| formula | symmetry | system | functional | remark | result |
|---|---|---|---|---|---|
| reaction Ru(EtCp)(dmpd)* + H* → Ru(EtCp)* + Hdmpd* on Ru(0001) precovered with 5.0 H per nm² | - | 1.59 nm² cell, Hdmpd: 2,4-dimethyl-1,3-pentadiene, dmpd: 2,4-dimethylpentadienyl | harmonic transition-state theory on RPBE//rev-vdW-DF2 | the barrier may be too high, as the path starts above the reactants' lowest state; the search may have missed a lower arrangement of the layer; the barrier may be too low, as DFT didn't follow the whole path; DFT didn't follow the whole path; may be too fast, as any rise to the separated fragments isn't counted | log10 of the forward rate constant in s⁻¹ (200 °C, per site at unit coverages) -4.6; log10 of the forward rate constant in s⁻¹ (300 °C, per site at unit coverages) -1.5; log10 of the forward rate constant in s⁻¹ (400 °C, per site at unit coverages) 0.7 |
| non-crystalline HfO2 with 6.7 surface OH groups per square nanometer | - | reaction O-H* + HfCpCl3 → O-HfCl3* + CpH (HfCpCl3 = trichloro(cyclopentadienyl)hafnium) at a full inhibitor layer of bis(dimethylamino)dimethylsilane (bound by SiMe2(NMe2)2 + H* → SiC4H12N* + C2H7N; 1.7 per nm²), less one molecule per cell,, 1.19 nm² supercell, gas pressure 10 Pa | transition-state theory on rev-vdW-DF2//r2SCAN+rVV10 | not checked against measurements; includes a rearrangement of the surface; one patch of a glass that a learned potential made; other bonds change too; with estimated vibrations | Arrhenius activation energy of desorption of the gaseous product (250 °C) 0.56 eV; log10 of the rate constant of desorption of the gaseous product in s⁻¹ (250 °C) 11.4 |
| surface reaction CH2C(C)CH2_ads → CH2CC_ads + CH2_ads at the Al-terminated (001) surface of θ-CuAl2 | - | - | r2SCAN+rVV10//rev-vdW-DF2 | not checked against measurements; the surface itself rearranges | reaction energy (each species adsorbed separately) 0.02 eV |
| AlMe2Cl adsorbed on Si(111), with one F on each top Si atom | - | coverage 0.87 per nm², intact | ωB97M-V//r2SCAN+rVV10 | not checked against measurements; an idealized termination; counts from the monomer, though the vapour can be largely dimers; at best metastable, as a reacted form is lower in r2SCAN+rVV10 | adsorption energy (negative if bound) -0.51 eV |
| gas-phase dissociation TiCl4(PMe3) → TiCl4 + PMe3 | - | - | r2SCAN-D4//ωB97X-D3(BJ) | not checked against measurements | bond dissociation energy at 0 K 0.83 eV |
| shorted FeCAP made of (111)-oriented Pca21 Hf0.5Zr0.5O2 and Ru(0001) electrodes | - | 6 cation planes thick, ordered alloy, hcp Ru strained to fit the film, abrupt single-domain model, polarization counted from cubic fluorite, with 1/2 O added and 1/2 H added for each outermost cation at its top interface | RPBE on r2SCAN+rVV10 geometries | not checked against measurements | difference between the polarities in the two interfaces' mean electron barrier (polarized up minus down) 0.10 eV; energy difference between the polarities (polarized up minus down) -0.25 J/m² |
| a Si vacancy near the interface of SiO2 on Si0.75Ge0.25(001) strained to Si | - | 3.3 Å into the Si0.75Ge0.25 from interface 2, at a site bonded to 1 Ge + 3 Si | HSE | one site in one model | net spin moment (charge state 0) 0.00 μB; shortest distance across the vacancy, Si-Si (charge state 0) 2.61 Å |
| isolated neutral Fe–Rb diatomic system | - | lowest state identified, atoms colliding head-on, vs. initial relative kinetic energy | scalar-relativistic MP2 | not checked against measurements; far from CCSD(T), as second order isn't enough | distance of closest approach (at 30 eV) 1.271 Å |
| a-SiN:H ([H] = 20 at.%, cell composition Si44N62H26) | - | reaction Si-N + CH3OH → Si-OCH3 + H-N of one molecule with one Si-N bond, reaction at one typical 1.76 Å bond, where the attacked Si has 4 N ligands and the departing N binds 1 H and 2 Si at 103° and 121° to that bond | rev-vdW-DF2 on r2SCAN+rVV10 geometries | the same calculation in r2SCAN+rVV10 missed its lab check on reaction energies; the glass is a bond-switching model; the attacked bond doesn't fully break | reaction energy (from the free gas and the empty glass, negative if favourable) 1.96 eV |
| Sc at the Σ5 [001] symmetric tilt grain boundary with (310) boundary plane in fcc Cu | - | solute in place of Cu, solute density per area 1.24 nm⁻² | PBEsol + Landauer transport | the same calculation in r2SCAN missed its lab check on pure metals' clean boundaries; may not be converged | specific resistance added to the clean boundary's 0.073 fΩ m²; specific resistance 0.224 fΩ m²; mean electron reflection probability 20.5 %; Landauer conductance per area 0.9130 ×10¹⁵ S/m² |
| bare Mo(110) | - | one impact of a neutral 25 eV H atom, incident along the normal, aimed at a point 0.1 Å from the highest Mo atom, on a line that passes 0.10 Å from Mo at the top and 1.47 Å from Mo 2.1 Å below the top, slab at 0 K, at the moment of the greatest force on the projectile | RPBE on r2SCAN geometries | not checked against measurements; one trajectory, not a mean; leaves out the loss to the electrons, which may be larger | potential energy (relative to the slab at rest and the projectile far away) 24.84 eV |
| diamond-cubic Ge | Fd-3m | - | PBEsol (partly with r2SCAN force constants) | the host's gap nearly or wholly closes in this functional | highest phonon frequency 8.71 THz; direction-averaged slow transverse sound speed 2.67 km/s; direction-averaged fast transverse sound speed 3.04 km/s; direction-averaged longitudinal sound speed 5.04 km/s |
| CuAl | C2/m | Al on the Cu site, monoclinic cell with β = 125°, site of point symmetry m and multiplicity 4, lowest such form identified | r²SCAN | - | relaxation volume (100-site supercell) 5.6 Å³; Bader charge of the antisite Al atom 0.82 e |
| interstitial O at the coherent interface of C54 TiSi2(001) with O-terminated α-quartz SiO2(0001) | - | 0.59 nm² per solute atom, 1:1 coincidence of surface unit cells, 0.1° in-plane rotation, strain in SiO2 of -2.9% and -3.4%, a-axis shortest and c-axis longest | RPBE | not checked against measurements; an idealized interface, with no sites tried inside the SiO2 | segregation energy from an interstitial site in bulk TiSi2 (negative if bound) (most stable site) -2.72 eV |
| amorphous InGaZnO4 (cooled at 3 K/ps) | - | O atom (bonded to 1 In, 1 Ga and 1 Zn; 3.39 Å from the defect) at interstitial H (charge +1; as a hydroxyl; nearest metals Zn at 2.3 Å, In at 2.7 Å, In at 2.7 Å, In at 2.8 Å and Zn at 3.0 Å) | LAK on r2SCAN geometries | such values missed their lab check; a learned potential made the glass; the sign means little, as η is near 1 | quadrupole coupling C_Q of ¹⁷O -2.58 MHz |
| AlMe3 adsorbed on bare CoSi2(111), ending in a Si-Co-Si trilayer | - | coverage 0.91 per nm², intact | vdW-DF2 | at best metastable, as a reacted form is lower in r2SCAN+rVV10 | shortest bond from adsorbate Al to surface Co 2.69 Å |